DFT results

Task: estimate the r2SCAN meta-GGA result for CaIn3Ge4 in P21/m.
Answer: calculated density 5.38 g/cm^3, E_hull (compound itself excluded from the hull) 40 meV atom⁻¹, cohesive energy of the solid 3.29 eV/atom and total density of states (TDOS) at E_F 0.16 per eV per atom

Q: What does r²SCAN+rVV10 give for Nb3SbS6 in P-6m2?
A: The calculated density is 4.02 g/cm^3, the E_hull (compound itself excluded from the hull) is 40 meV atom⁻¹, the cohesive energy of the solid is 5.24 eV/atom and the total density of states (TDOS) at E_F is 0.23 per eV per atom.